Simulation summary

PBE+D3(BJ) predicts that an isolated sheet of ordered In₀.₅Ga₀.₅S [#186] (2 monolayers) (remark: doubtful) has a VBM depth below vacuum of 6.36 eV. DFT (PBEsol) predicts that MnP-type chromium phosphide [#62] has a heat of formation of -0.65 eV per atom. When it is measured, the formation enthalpy is -106.7 kJ/mol (298 K). DFT (PBEsol) predicts that a neutral tellurium-site vacancy (next to 3 Bi) in a sheet of GeBiSbTe₄ (28 atoms/cell) (remark: doubtful) has a VBM depth below vacuum of 4.83 eV. DFT (r2SCAN) gives zirconium replacing thorium in ThBiSe [#129] (substituted fraction x = 1/8) a unit-cell parameter a of 4.390 angstrom, a c of 8.801 angstrom and a volumetric strain based on volume per atom of -0.187 %. PET-OMAD-S (machine-learned potential) predicts that a neutral B interstitial in MoPt2Si3 [Pmc21] (24-atom cell, from the pure elements) has a defect formation energy of 1.47 eV. rev-vdW-DF2 predicts that an isolated sheet of WSSe [#164] (1-layer) (remark: doubtful) has a conduction band minimum below the vacuum level of 4.21 eV. DFT (PBE) predicts that ordered Sn₀.₅Ge₀.₅O₂(001) surface [#14] (9.9-Å-thick slab) has a surface energy of 1.18 J/m^2. DFT (PBE) gives a neutral nickel-site vacancy (site 2 of 2) in CoNi₃Si₈ [#65] (24 atoms/cell) an average outward movement of the atoms coordinating the defect site of -0.066 angstrom and a largest host-atom relaxation distance of 0.213 angstrom.